Simulation summary

When a (11-20)-oriented In<sub>2</sub>NP surface (space group #156) (7.6 Å film) is calculated with DFT (PBEsol), the γ<sub>surf</sub> is 0.47 J/m2.
When Cs<sub>2</sub>Rb<sub>3</sub>KBr<sub>6</sub> (space group #65) is calculated with DFT (PBE), the low-frequency dielectric constant is 11.8.